First-principles data

Ca5Zn3 (Fmmm), Cu substituting for Zn (8-fold site), 1 in 12; r2SCAN+rVV10; substitution energy 0.6 eV
tetragonal Co$_{2}$NiGa$_{3}$ (P4/mmm, No. 123), iron substituting for cobalt (Fe$_\text{Co}$), site fraction 1/8; PBEsol; substitution energy 0.3 eV